Calculated properties

r2SCAN+rVV10 run on RbSc13Hf6S32 (space group P2/m) finished: volume = 23 Å³/atom
r²SCAN run on VThN3 (space group Pnma, no. 62), nonmagnetic calculation finished: volume = 12 Å³/atom
r²SCAN run on ZnNi2Co2 (space group I4/mmm, no. 139) finished: volume = 11 Å³/atom
r²SCAN run on K3Ba70B24O72P23 (space group P-3m1, no. 164) finished: volume = 23 Å³/atom